DFT results

diamond-cubic Ge [Fd-3m], C on Ge's site next to a vacancy of Ge, at the measured lattice, charge -2, spin 1, about Cs symmetry, nucleus: Ge with 1 C at 1.99 Å and 3 Ge at 2.48 to 2.51 Å, 1.99 Å from the atom with the most spin, mean of 3 alike | HSE (remark: the isotropic part lacks core polarization) | germanium-73 hyperfine tensor eigenvalue closest to zero 5.86 MHz | ⁷³Ge principal hyperfine coupling constant of intermediate magnitude 6.45 MHz | ⁷³Ge principal hyperfine coupling constant (largest in magnitude) 6.78 MHz
C (carbon) [Fd$\bar{3}$m], defect pair of a Ge substitutional and a Mg substitutional, charge -1, spin 1/2, about Cs symmetry, nucleus: Ge with 4 C at 1.86 to 2.01 Å and 1 Mg at 2.25 Å, part of the defect, 2.01 Å from the atom with the most spin | HSE (remark: the isotropic part lacks core polarization) | germanium-73 hyperfine tensor eigenvalue closest to zero -8.72 MHz | ⁷³Ge principal hyperfine coupling constant of intermediate magnitude -8.99 MHz | ⁷³Ge principal hyperfine coupling constant (largest in magnitude) -12.7 MHz
argutite (germania), defect pair of Si at the Ge position and the Ge vacancy, charge -3, spin 1/2, about C1 symmetry, nucleus: Ge with 6 O at 1.85 to 1.96 Å, 3.66 Å from the atom with the most spin | HSE (remark: the isotropic part lacks core polarization) | germanium-73 hyperfine tensor eigenvalue closest to zero 1.25 MHz | ⁷³Ge principal hyperfine coupling constant of intermediate magnitude 1.35 MHz | ⁷³Ge principal hyperfine coupling constant (largest in magnitude) 1.37 MHz
zinc-blende Si$_{0.5}$Ge$_{0.5}$ [F$\bar{4}$3m], Pd at the Si position, an ordered alloy, charge -1, spin 1/2, about C1 symmetry, nucleus: Ge with 3 Si at 2.38 to 2.41 Å and 1 Pd at 2.42 Å, 2.42 Å from the atom with the most spin | HSE (remark: not the lowest state that a search found; the ground state is unsure; sensitive to the k-mesh; rough, as it's sensitive to the k-mesh; the isotropic part lacks core polarization) | germanium-73 hyperfine tensor eigenvalue closest to zero -92.5 MHz | ⁷³Ge principal hyperfine coupling constant of intermediate magnitude -93.1 MHz | ⁷³Ge principal hyperfine coupling constant (largest in magnitude) -122 MHz